Simulation summary

* AlAs (F$\bar{4}$3m), primary Al recoil, bonded to 4 As, 144-atom cell at 0 K, kicked along [1 1 0.17], 28° from pointing at a bonded neighbour, on a line that passes 0.5 Å from the Al atom 4.0 Å ahead: r²SCAN molecular dynamics peak kinetic energy of any non-PKA atom (6.91 eV recoil) 1.9 eV, peak kinetic energy of any non-PKA atom (8.29 eV recoil) 2.3 eV, peak kinetic energy of any non-PKA atom (9.95 eV recoil) 2.7 eV, peak kinetic energy of any non-PKA atom (11.9 eV recoil) 3.1 eV, peak kinetic energy of any non-PKA atom (14.3 eV recoil) 3.6 eV, peak kinetic energy of any non-PKA atom (15.7 eV recoil) 3.9 eV